First-principles data

With r²SCAN, we obtain for a (001)-oriented film of ScNiAl$_2$ (~13 Å thick) a work function of 4.04 eV.